Computed values

Task: estimate the r2SCAN result for a regular Si-Si bond near the interface of SiO2 on Si(001) (model 2) (1.9 Å into the Si from interface 1, total charge 0, reaction: Si-Si + NH3 → Si-NH2 + H-Si) (remark: one path at one site in one model; an end point may not be fully relaxed; more than one step, with one saddle converged; the path dips below its start; only H's modes are counted; not checked against measurements).
Answer: zero-point correction to the forward barrier (with hydrogen) -0.178 eV, zero-point correction to the forward barrier (with deuterium) -0.126 eV, zero-point correction to the reverse barrier (with hydrogen) -0.048 eV, zero-point correction to the reverse barrier (with deuterium) -0.034 eV, zero-point correction to the reaction energy (with hydrogen) -0.129 eV and zero-point correction to the reaction energy (with deuterium) -0.091 eV

Task: estimate the r²SCAN on HSE06 geometries result for F substituting for O next to Ti substituting for Hf in monoclinic hafnium oxide in P2₁/c, monoclinic (charge 0, spin 1/2, on the O site with 3 Hf at a mean 2.08 Å, about C1 symmetry, nucleus: O with 1 Ti at 2.12 Å and 3 Hf at 2.12 to 2.22 Å, 2.12 Å from the atom with the most spin) (remark: in a test radical the isotropic part was over 25% off the all-electron value).
Answer: isotropic ¹⁷O hyperfine coupling a 0.73 MHz and axial ¹⁷O hyperfine coupling b (A∥ = a + 2b) -1.50 MHz

Task: estimate the r2SCAN result for interstitial Si in cubic La2O3 in Ia-3.
Answer: distance from the Si atom to its nearest neighbour, O (charge +4) 1.64 Å

Q: What does RPBE//rev-vdW-DF2 give for the surface reaction HCN* → CN* + H* over η2-CuAl(001) (Al/Cu termination, b < c < a setting) (remark: not checked against measurements)?
A: The reaction energy (each species adsorbed separately) is -0.10 eV.

Task: estimate the optB88-vdW//rev-vdW-DF2 result for the step in which adsorbed CH₃CH and adsorbed O react to give adsorbed CH₃C and adsorbed OH on Ir(100) (remark: not checked against measurements).
Answer: reaction energy (each species adsorbed separately) -0.74 eV

Task: estimate the HSE06 result for a substitutional C atom next to a substitutional N atom in germanium (at the measured lattice, charge -2, spin 1/2, about C1 symmetry, nucleus: Ge with 4 Ge at 2.45 to 2.53 Å, 2.53 Å from the atom with the most spin) (remark: probably depends on the cell's size; rough, as it's sensitive to the k-mesh; the isotropic part lacks core polarization).
Answer: isotropic ⁷³Ge hyperfine coupling a -23.7 MHz and axial ⁷³Ge hyperfine coupling b (A∥ = a + 2b) -3.43 MHz

Q: What does harmonic transition-state theory on rev-vdW-DF2 give for CF₃C(O)CC(CF)O* dissociation into CF₃C(O)CCO* and CF* on Rh(100) (remark: this method missed its lab check on barriers)?
A: The log10 of the forward rate constant in s⁻¹ (200 °C) is 4.9, the log10 of the forward rate constant in s⁻¹ (300 °C) is 6.5, the log10 of the forward rate constant in s⁻¹ (400 °C) is 7.6 and the log10 of the backward rate constant in s⁻¹ (300 °C, per site at unit coverages) is 0.6.

Task: estimate the G0W0@ωB97X-D3(BJ)//ωB97X-D3(BJ) result for gaseous Ir(hfac) (name: (hexafluoroacetylacetonato)iridium) (remark: not checked against measurements).
Answer: binding energy of occupied level 1 (counted from the highest, with levels of like energy grouped) 7.8 eV, binding energy of occupied level 2 (counted from the highest, with levels of like energy grouped) 8.1 eV, binding energy of occupied level 3 (counted from the highest, with levels of like energy grouped) 8.3 eV, binding energy of occupied level 4 (counted from the highest, with levels of like energy grouped) 9.1 eV, binding energy of occupied level 5 (counted from the highest, with levels of like energy grouped) 10.6 eV and binding energy of occupied level 6 (counted from the highest, with levels of like energy grouped) 12.8 eV